crystal, space group, case, functional, result
ordered MgS0.5Te0.5, P3m1, "+2.25% biaxial strain parallel to (0001), zero out-of-plane strain", PET-OMAD-S (machine-learned potential), energy relative to the unstrained structure 8.119 meV atom⁻¹; half-trace of the in-plane stress tensor (compression negative) 2.002 GPa
ZB gallium monoarsenide, -, [001]–[110] shear strain: +6.75%, bond-order (force field), energy relative to the unstrained structure 15.44 meV atom⁻¹; shearing stress 3.222 GPa
Hf2Ti2SSe7, P3m1, +2% biaxial strain in the (0001) plane, r²SCAN+D3(BJ), energy relative to the unstrained structure 8.011 meV atom⁻¹; half-trace of the in-plane stress tensor (compression negative) 2.728 GPa
Sr3Ca5As4, C2, +2.25% shear strain between [010] and [001], rev-vdW-DF2, energy relative to the unstrained structure 0.667 meV atom⁻¹; shearing stress 0.414 GPa